Simulation summary

monoclinic InAl3O6 [Cm, #8] by PBE → cell volume per atom 11 A^3/atom
orthorhombic AlGaH6 [Imma, #74] by PBEsol → bulk modulus B 33 GPa
Sb2Se3, sheet by PBEsol+D3(BJ) → valence band maximum below the vacuum level 5.5 eV
cubic tantalum carbide [F-43m, #216], (110) surface, thickness t = 8.5 Å by PBEsol → near-Fermi-level density of states (DOS, window half-width ≈ 0.2 eV) 0.348 states/eV per atom
B2 FeCo [Pm-3m] by r2SCAN → net spin moment 2.4 Bohr magnetons per atom; vs experiment: saturation moment per atom = 2.35 μB (CuZn type, 0 K, ordered state)
hexagonal GeHfO4 [P6_3mc, #186] by HSE06@PBE → computed lowest direct bandgap 6.268 eV
TiNbC2 [R-3m], neutral Nb-on-Ti antisite, 28-atom cell by PBE → near-Fermi-level density of states (DOS, window half-width ≈ 0.4 eV) 0.327 states/eV per atom
rhombohedral NiFe [R-3m, #166], (10-10) surface, thickness t = 4.4 Å by PET-OMat-S (machine-learned potential) → surface energy 2.3 J m-2
Pb3C2Ge [P3m1], (11-20) surface, 6.0 Å film by PBE+D3 → computed lowest direct bandgap 0.382 eV
trigonal PtNiAl3 [P3m1, #156], (11-20) surface, thickness t = 8.3 Å by PBE → near-Fermi-level density of states (DOS, window half-width ≈ 0.2 eV) 0.349 states/eV per atom
orthorhombic In3PAsSb [Imm2, #44], (100) surface, thickness t = 8.9 Å by PBE → mean nearest-neighbour distance 2.651 Å, film thickness t from the outermost nuclear positions 7.305 Å, shortest interatomic contact 2.555 Å
monoclinic BiSb3S3Te3 [Cm, #8], 2D slab, 2L by r2SCAN+D3(BJ) (remark: doubtful) → valence band maximum below the vacuum level 5.3 eV